First-principles data

[revTPSS] Cu1 Ga1 Rh1 Ti1 (No. 216), constrained to the TiRhCuSn lattice: electronic DOS in a window of about ±0.2 eV centered on the Fermi energy = 0.850 states/eV per atom, mean Fermi velocity ⟨vF⟩ = 2.746 10⁵ m/s, highest spin magnetic moment among all atomic sites = 0.000 μB
[r²SCAN+rVV10] Ga1 Sb1 Sn1 Te4 (No. 160): electronic DOS in a window of about ±0.2 eV centered on the Fermi energy = 0.342 states/eV per atom